DFT results

trigonal Ga4Co3Li3 (P-3)
functional: DFT (r2SCAN)
remark: the magnetic order is undecided
magnetic moment: 0.5 Bohr magnetons per atom